Computed values

TiRuRhIr [#47]
functional: DFT (r2SCAN)
electrons per atom (filled shells, Ti 3d): 2.8
band centre from the Fermi level (filled shells, Ti 3d): -2.37 eV
electrons per atom (filled shells, Ru 4d): 7.3
band centre from the Fermi level (filled shells, Ru 4d): -2.61 eV
electrons per atom (filled shells, Rh 4d): 8.2
band centre from the Fermi level (filled shells, Rh 4d): -2.99 eV

LaYPdCu [#38]
functional: DFT (r2SCAN)
electrons per atom (filled shells, Pd 4d): 9.2
band centre from the Fermi level (filled shells, Pd 4d): -3.51 eV
electrons per atom (filled shells, Cu 3d): 9.7
band centre from the Fermi level (filled shells, Cu 3d): -3.18 eV

C$_8$H$_4$Br$_2$O$_2$ [#15]
functional: r2SCAN+rVV10
electrons per atom (filled shells, C 2p): 2.7
band centre from the valence band top (filled shells, C 2p): -5.23 eV
electrons per atom (filled shells, H 1s): 0.7
band centre from the valence band top (filled shells, H 1s): -7.17 eV
electrons per atom (filled shells, O 2p): 4.0
band centre from the valence band top (filled shells, O 2p): -5.85 eV

Fe9CeSi4 [I4/mcm]
functional: DFT (r2SCAN)
electrons per atom (filled shells, Ce 5d): 2.5
band centre from the Fermi level (filled shells, Ce 5d): -2.58 eV
electrons per atom (filled shells, Ce 4f): 1.1
band centre from the Fermi level (filled shells, Ce 4f): -0.45 eV
electrons per atom (filled shells, Fe 3d): 6.8
band centre from the Fermi level (filled shells, Fe 3d): -2.66 eV

ScTi3Pd12 [P4/mmm]
functional: DFT (r2SCAN)
electrons per atom (filled shells, Sc 3d): 1.7
band centre from the Fermi level (filled shells, Sc 3d): -2.79 eV
electrons per atom (filled shells, Ti 3d): 2.6
band centre from the Fermi level (filled shells, Ti 3d): -2.69 eV
electrons per atom (filled shells, Pd 4d): 9.3
band centre from the Fermi level (filled shells, Pd 4d): -3.26 eV

HfI$_2$Br$_2$ [#13]
functional: r2SCAN+rVV10
electrons per atom (filled shells, Hf 5d): 2.6
electrons per atom (filled shells, I 5p): 5.2
band centre from the valence band top (filled shells, I 5p): -1.89 eV
electrons per atom (filled shells, Br 4p): 5.3
band centre from the valence band top (filled shells, Br 4p): -2.10 eV

Rb$_3$K$_2$AgI$_6$ [#12]
functional: r2SCAN+rVV10
electrons per atom (filled shells, Rb 4p): 6.0
band centre from the valence band top (filled shells, Rb 4p): -9.99 eV
electrons per atom (filled shells, K 3p): 6.0
band centre from the valence band top (filled shells, K 3p): -12.69 eV
electrons per atom (filled shells, Ag 4d): 10
band centre from the valence band top (filled shells, Ag 4d): -2.00 eV

Hf$_3$Mo$_3$AsP$_2$ [#189]
functional: DFT (r2SCAN)
electrons per atom (filled shells, Hf 5d): 3.1
band centre from the Fermi level (filled shells, Hf 5d): -2.80 eV
electrons per atom (filled shells, Mo 4d): 5.5
band centre from the Fermi level (filled shells, Mo 4d): -2.16 eV
electrons per atom (filled shells, As 4s): 1.3
band centre from the Fermi level (filled shells, As 4s): -12.69 eV

Y2Ni5Cu5 [Pmmm]
functional: DFT (r2SCAN)
electrons per atom (filled shells, Y 4d): 2.2
band centre from the Fermi level (filled shells, Y 4d): -2.80 eV
electrons per atom (filled shells, Ni 3d): 8.9
band centre from the Fermi level (filled shells, Ni 3d): -1.56 eV
electrons per atom (filled shells, Cu 3d): 9.7
band centre from the Fermi level (filled shells, Cu 3d): -3.21 eV

Tl2(SH)Cl [P21/m]
functional: r2SCAN+rVV10
electrons per atom (filled shells, Tl 6s): 1.9
band centre from the valence band top (filled shells, Tl 6s): -4.09 eV
electrons per atom (filled shells, Tl 6p): 0.9
electrons per atom (filled shells, H 1s): 0.5
band centre from the valence band top (filled shells, H 1s): -5.06 eV
electrons per atom (filled shells, S 3p): 4.6

Zr$_2$FeCo$_3$ [#166]
functional: DFT (r2SCAN)
electrons per atom (filled shells, Zr 4d): 3.2
band centre from the Fermi level (filled shells, Zr 4d): -2.56 eV
electrons per atom (filled shells, Fe 3d): 6.7
band centre from the Fermi level (filled shells, Fe 3d): -3.00 eV
electrons per atom (filled shells, Co 3d): 7.8
band centre from the Fermi level (filled shells, Co 3d): -2.55 eV

La$_2$Ni$_4$AuSi$_3$ [#115]
functional: DFT (r2SCAN)
electrons per atom (filled shells, Au 5d): 9.6
band centre from the Fermi level (filled shells, Au 5d): -5.24 eV
electrons per atom (filled shells, Si 3p): 3.1
band centre from the Fermi level (filled shells, Si 3p): -3.20 eV

CsAlCl$_4$ [#62]
functional: r2SCAN+rVV10
electrons per atom (filled shells, Cs 5p): 6.0
band centre from the valence band top (filled shells, Cs 5p): -5.54 eV
electrons per atom (filled shells, Al 3p): 1.5
electrons per atom (filled shells, Cl 3p): 5.5
band centre from the valence band top (filled shells, Cl 3p): -1.14 eV

Ce3Am2O10 [C2/m]
functional: DFT (r2SCAN)
electrons per atom (filled shells, Am 5f): 5.9
band centre from the valence band top (filled shells, Am 5f): -1.16 eV
electrons per atom (filled shells, O 2p): 4.6
band centre from the valence band top (filled shells, O 2p): -2.61 eV

YNi2Zn [P63/mmc]
functional: DFT (r2SCAN)
electrons per atom (filled shells, Y 4d): 2.3
band centre from the Fermi level (filled shells, Y 4d): -2.36 eV
electrons per atom (filled shells, Ni 3d): 9.0
band centre from the Fermi level (filled shells, Ni 3d): -1.71 eV
electrons per atom (filled shells, Zn 3d): 9.9
band centre from the Fermi level (filled shells, Zn 3d): -7.28 eV

Mg$_3$Pd$_7$Si$_4$ [#12]
functional: DFT (r2SCAN)
electrons per atom (filled shells, Pd 4d): 9.4
band centre from the Fermi level (filled shells, Pd 4d): -3.97 eV
electrons per atom (filled shells, Si 3p): 3.1
band centre from the Fermi level (filled shells, Si 3p): -4.06 eV